DFT results

Q: What does DD-RSH-CAM give for a hydrogen vacancy in C2H10N2O6P2Zn2 (space group #14) (Wyckoff position 4e at (0.14, 0.58, 0.93)) (remark: further charges may be stable)?
A: The E(+1/0) - E_VBM is 4.64 eV, the E_CBM - E(+1/0) is 5.20 eV, the E(0/-1) - E_VBM is 7.18 eV and the E_CBM - E(0/-1) is 2.66 eV.

Q: What does r²SCAN+U give for the Fe_O–O_Fe double antisite in bixbyite-type Fe2O3 (charge: 0) (remark: ends as another defect, in which an exchanged atom lies far from the site that it was given)?
A: The ΔE for site exchange of a nearby atom pair is 8.84 eV.

Q: What does DFT (r2SCAN) give for a (110)-oriented Sc2FeZnC surface (space group #123) (FeZnC termination above 2 Sc)?
A: The WF is 4.47 eV.

Task: estimate the DFT (r2SCAN) result for a (110)-oriented CoNiAs4 surface (space group #10) (2 As termination above CoNi).
Answer: surface formation energy 0.86 J m⁻²

Task: estimate the r²SCAN with HSE06 band edges result for RbDyO2 (space group R-3m) (remark: only lower bounds).
Answer: Fermi-level limit for hole doping measured upward from the top of the valence band 0.43 eV and n-type doping limit below the CBM 1.22 eV

Q: What does r²SCAN with HSE06 band edges give for N on O's site in Pb3GeO5 (space group P21) (site 2a at 0.33 0.09 0.31)?
A: The E(0/-1) - E_VBM is 0.99 eV and the E_CBM - E(0/-1) is 2.31 eV.

Q: What does DFT (r2SCAN) give for a dilute Sn dopant in LiMg2Ga (space group #225) (remark: it replaces Ga)?
A: The enthalpy of solution at saturation is 0.72 eV and the volume change of the host lattice is 12.4 Å³ per solute atom.

Q: What does DFT (r2SCAN) give for a (100)-oriented Y3Pt2Ga9 surface (space group #71) (Y3Pt2Ga9 termination above Y3Pt2Ga9)?
A: The Δz of surface Y (positive away from the slab center) is -0.07 angstrom and the Δz of surface Pt (positive away from the slab center) is -0.19 angstrom.

Q: What does r²SCAN+rVV10 with HSE06 band edges give for a bromine vacancy in ZnBr2 (space group #142) (Wyckoff site 32g, x = 0.01, y = -0.0, z = 0.88)?
A: The E(+1/-1) - E_VBM is 2.74 eV and the E_CBM - E(+1/-1) is 1.77 eV.

Q: What does hybrid DFT (HSE06) give for titanium incorporated on the aluminum sublattice in beta-AlF3 (8d: 0.25, 0.25, 0)?
A: The E(+1/0) - E_VBM is 4.69 eV, the E_CBM - E(+1/0) is 5.57 eV, the E(0/-1) - E_VBM is 8.61 eV and the E_CBM - E(0/-1) is 1.65 eV.

Q: What does r²SCAN+rVV10 give for ZrS2Cl2 (space group #12)?
A: The layer thickness d (between outermost atomic centres) is 3.97 angstrom, the interlayer spacing in the crystal is 6.15 angstrom and the closest atomic contact between neighboring layers is 3.47 angstrom.

Q: What does DFT (r2SCAN) give for a self-trapped electron polaron in InO (space group #139) (remark: no self-trapped carrier was found)?
A: The energy gain upon self-trapping is 0.00 eV.

Task: estimate the DFT (r2SCAN) result for a dilute Cu dopant in B2 RhAl (space group #221) (remark: it replaces Al).
Answer: enthalpy of solution at saturation -0.42 eV and volume change of the host lattice -1.6 Å³ per solute atom

Q: What does r²SCAN+rVV10 with HSE06 band edges give for dysprosium incorporated on the gallium sublattice in ordered GaSb0.75As0.25 (space group #215) (in the growth regime where the defect forms most readily)?
A: The energy of formation for net charge +1 with the electron chemical potential at the VBM is 3.02 eV, the energy of formation for net charge 0 with the electron chemical potential at the VBM is 2.70 eV and the energy of formation for net charge -1 with the electron chemical potential at the VBM is 4.01 eV.

Task: estimate the hybrid DFT (HSE06) result for Al on Ge's site in Ca2GeO4 (space group Pnma) (remark: further charges may be stable).
Answer: E(+1/0) - E_VBM 0.87 eV, E_CBM - E(+1/0) 4.62 eV, E(0/-1) - E_VBM 1.37 eV and E_CBM - E(0/-1) 4.12 eV

Task: estimate the r²SCAN with HSE06 band edges result for tantalum incorporated on the titanium sublattice in Pb2ZrTiO6 (space group #160) (in the growth regime where the defect forms most readily) (remark: further charges may be stable).
Answer: formation energy with the Fermi level at midgap -0.36 eV

Q: What does DFT (r2SCAN) give for the (101) surface of La3Co2B2N3 (space group I4/mmm) (ending in Co over B)?
A: The WF is 3.22 eV.

Task: estimate the DFT (r2SCAN) result for a dilute Sb dopant in Nb3Si2 (space group #127) (remark: it replaces Nb).
Answer: enthalpy of solution at saturation 2.13 eV and volume change of the host lattice 1.9 Å³ per solute atom

Q: What does hybrid DFT (HSE06) give for a random alloy of Mg0.896Zn0.104Se (space group P63mc)?
A: The calculated E_gap is 3.53 eV.

Q: What does hybrid DFT (HSE06) give for a zirconium vacancy paired with tungsten incorporated on the hafnium sublattice in ordered Hf0.5Zr0.5O2 (space group #7) (alloy in an ordered configuration) (remark: some electrons of W_Hf–v_Zr(-7) may be the host's own; W_Hf–v_Zr(-7) may not be converged; a level of W_Hf–v_Zr may be missing)?
A: The M_tot (q = -7) is 1 Bohr magnetons.

Task: estimate the r²SCAN with HSE06 band edges result for a sulfur interstitial in ordered Mg0.5Hg0.5S (space group #156) (in the growth regime where the defect forms most readily) (remark: further charges may be stable).
Answer: formation energy with the Fermi level at midgap 1.30 eV

Q: What does r²SCAN+rVV10 give for a self-trapped electron in W7MoSe16 (space group P-6m2) (remark: no self-trapped carrier was found)?
A: The energy gain upon self-trapping is 0.00 eV.

Q: What does r²SCAN with HSE06 band edges give for dysprosium incorporated on the magnesium sublattice in MgCN2 (space group #194) (in the growth regime where the defect forms most readily) (remark: further charges may be stable)?
A: The energy of formation for net charge +1 with the electron chemical potential at the VBM is -1.20 eV, the energy of formation for net charge 0 with the electron chemical potential at the VBM is 2.63 eV and the energy of formation for net charge -1 with the electron chemical potential at the VBM is 6.43 eV.

Task: estimate the r²SCAN with HSE06 band edges result for a tellurium interstitial in gamma-TeO2.
Answer: E(+4/+2) - E_VBM 1.61 eV, E_CBM - E(+4/+2) 2.64 eV, E(+2/0) - E_VBM 2.40 eV, E_CBM - E(+2/0) 1.85 eV, E(0/-2) - E_VBM 3.03 eV and E_CBM - E(0/-2) 1.22 eV

Task: estimate the r²SCAN+rVV10 result for a dilute Sn solute in HfTe3 (space group P21/m) (remark: it replaces Hf).
Answer: enthalpy of solution at saturation 1.03 eV and volume change of the host lattice 13.8 Å³ per solute atom

Task: estimate the DFT (r2SCAN) result for a (001)-oriented Mg6GaGe2 surface (space group #71) (a half-occupied layer of Mg2Ga termination above Mg2Ge).
Answer: surface formation energy 0.87 J m⁻²

Q: What does r²SCAN+rVV10 with HSE06 band edges give for antimony incorporated on the tin sublattice in BiSnBS4 (space group #4) (in the growth regime where the defect forms most readily)?
A: The energy of formation for net charge +1 with the electron chemical potential at the VBM is -0.61 eV and the energy of formation for net charge -1 with the electron chemical potential at the VBM is 2.37 eV.

Q: What does r²SCAN with HSE06 band edges give for an oxygen interstitial in Sr2Ge3O8 (space group #12)?
A: The E(+2/+1) - E_VBM is 0.52 eV, the E_CBM - E(+2/+1) is 4.15 eV, the E(+1/0) - E_VBM is 1.17 eV, the E_CBM - E(+1/0) is 3.50 eV, the E(0/-2) - E_VBM is 3.15 eV and the E_CBM - E(0/-2) is 1.52 eV.

Q: What does hybrid DFT (HSE06) give for a (001)-oriented Sr2TmTaO6 surface (space group #14) (2 O termination above TmTa, from the bulk band edges) (remark: 4f levels left out)?
A: The valence band maximum below the vacuum level is 6.71 eV.

Task: estimate the DFT (r2SCAN) result for the (31-1) surface of Bi4MnS7 (space group C2/m) (ending in S over Bi).
Answer: Δz of surface S (positive away from the slab center) -0.05 angstrom

Q: What does PBE0 give for zirconium incorporated on the aluminum sublattice paired with chlorine incorporated on the oxygen sublattice in sapphire (Al2O3) (remark: Cl_O–Zr_Al(-1) has rearranged away from the named sites; the host may rearrange around Cl_O–Zr_Al(-1); Cl_O–Zr_Al(-2) has rearranged away from the named sites; the host may rearrange around Cl_O–Zr_Al(-2))?
A: The E(-1/-2) - E_VBM is 8.39 eV.

Q: What does hybrid DFT (HSE06) give for a (110)-oriented Bi3NbO7 surface (space group #2) (a half-occupied layer of Bi termination above 2 O, from the bulk band edges)?
A: The valence band maximum below the vacuum level is 5.10 eV.